Calculated properties

* reaction Ru(PhEt)(chd)* → Ru(cyclo[C(CH2CH2)CHCHCHCHCH])(chd)* + H* on Ru(10-15) precovered with 11.8 H per nm², 1.69 nm² cell, PhEt: ethylbenzene, chd: 1,3-cyclohexadiene: RPBE//rev-vdW-DF2 energy of the transition state less that on the clean surface, both relative to the gas 2.56 eV